Simulation summary

amorphous MoO3 with 4.1 OH per nm² (a model of molybdenum's native oxide), reaction HfCp2Me2 → Hf(C5H5)2Me* + Me* (HfCp2Me2 = bis(cyclopentadienyl)dimethylhafnium), 1.46 nm² cell by ωB97M-V//r²SCAN+rVV10 (remark: not checked against measurements; one patch of a glass that a learned potential made) => ΔE_r for forming the adsorbed products from the non-interacting reactants -2.09 eV